Simulation summary

With ωB97M-V//ωB97X-D3(BJ), we obtain for gaseous Zn(SMe) (name: (methanethiolato)zinc) a change in cation energy upon geometry optimization from the neutral structure of -0.07 eV and an anion energy change on optimisation from the neutral molecule's geometry of -0.19 eV. Calculations on gaseous BMe2(OH) (name: hydroxydimethylborane) with ωB97M-V//ωB97X-D3(BJ) yield a change in cation energy upon geometry optimization from the neutral structure of -0.82 eV. Calculations on gaseous ZnMe(SiH3) (name: methyl(silyl)zinc) with ωB97M-V//ωB97X-D3(BJ) yield a change in cation energy upon geometry optimization from the neutral structure of -0.48 eV. With ωB97M-V//ωB97X-D3(BJ), we obtain for gaseous SiMe2F (name: fluorodimethylsilicon) a change in cation energy upon geometry optimization from the neutral structure of -1.18 eV and an anion energy change on optimisation from the neutral molecule's geometry of -0.60 eV. Calculations on gaseous PHF2 (name: difluorophosphine) with ωB97M-V//ωB97X-D3(BJ) yield a change in cation energy upon geometry optimization from the neutral structure of -0.56 eV. With ωB97M-V//ωB97X-D3(BJ), we obtain for gaseous Sn(SiH3) (name: (silyl)tin) a change in cation energy upon geometry optimization from the neutral structure of -0.10 eV and an anion energy change on optimisation from the neutral molecule's geometry of -0.09 eV. Calculations on gaseous RuH(PF3) (name: hydrido(trifluorophosphine)ruthenium) with ωB97M-V//ωB97X-D3(BJ) yield a change in cation energy upon geometry optimization from the neutral structure of -0.36 eV. With ωB97M-V//ωB97X-D3(BJ), we obtain for gaseous PH2(NHtBu) (name: (tert-butylamino)phosphine) a change in cation energy upon geometry optimization from the neutral structure of -1.03 eV. Calculations on gaseous SiH3OO (name: silylperoxyl radical) with ωB97M-V//ωB97X-D3(BJ) (remark: the ion is at best metastable) yield a change in cation energy upon geometry optimization from the neutral structure of -1.13 eV. With ωB97M-V//ωB97X-D3(BJ), we obtain for gaseous Te(OH) (name: hydroxotellurium) a change in cation energy upon geometry optimization from the neutral structure of -0.09 eV and an anion energy change on optimisation from the neutral molecule's geometry of -0.12 eV. Calculations on gaseous GaCl2I (name: dichloroiodogallium) with ωB97M-V//ωB97X-D3(BJ) yield a change in cation energy upon geometry optimization from the neutral structure of -0.39 eV and an anion energy change on optimisation from the neutral molecule's geometry of -1.38 eV. Calculations on gaseous InMe2(dmp) (name: (3-dimethylaminopropyl)dimethylindium (DADI)) with ωB97M-V//ωB97X-D3(BJ) yield a change in cation energy upon geometry optimization from the neutral structure of -1.04 eV. Calculations on gaseous Ir(thd)(CO)2 (name: dicarbonyl(2,2,6,6-tetramethyl-3,5-heptanedionato)iridium) with ωB97M-V//ωB97X-D3(BJ) yield a change in cation energy upon geometry optimization from the neutral structure of -0.26 eV and an anion energy change on optimisation from the neutral molecule's geometry of -0.23 eV. Calculations on gaseous TeMe2 (name: dimethyltellurium) with ωB97M-V//ωB97X-D3(BJ) yield a change in cation energy upon geometry optimization from the neutral structure of -0.02 eV. With ωB97M-V//ωB97X-D3(BJ), we obtain for gaseous SnF4(NH3) (name: amminetetrafluorotin) an E_cation(relaxed, weakly bound fragments) − E_cation(neutral geometry) of -2.42 eV and an anion energy change on optimisation from the neutral molecule's geometry of -1.01 eV. Calculations on gaseous VO (name: vanadium monoxide) with ωB97M-V//ωB97X-D3(BJ) yield a change in cation energy upon geometry optimization from the neutral structure of -0.06 eV and an anion energy change on optimisation from the neutral molecule's geometry of -0.02 eV.